We ran PBEsol on Ga3Al4P2As5 in Cm (-3% biaxial strain in the (010) plane, other dimensions held) and found that its hole effective mass (harmonic mean over directions) is 0.246 m₀, its elastic strain energy is 24.53 meV/atom and its mean in-plane stress σ∥ (positive = tensile) is -6.197 GPa.
We ran GFN1-xTB (tight binding) on SnGeSi4 in P3m1 (-1.5% uniaxial strain along [1-100]) and found that its V/N is 23.7 Å³/atom.